Simulation summary

Within LAK on r2SCAN geometries, an O atom (bonded to 2 In and 1 Ga; 3.75 Å from the defect) at an O vacancy (charge 0; the missing O was bonded to 1 In, 1 Ga and 2 Zn; nearest metals Ga at 1.7 Å, Zn at 1.7 Å, In at 2.6 Å, Zn at 2.8 Å and Ga at 3.7 Å) in InGaZnO4 (amorphous, quench rate = 3 K/ps) (remark: such values missed their lab check; a learned potential made the glass; the sign means little, as η is near 1) is found to have a ¹⁷O quadrupolar coupling constant C_Q of -2.74 MHz.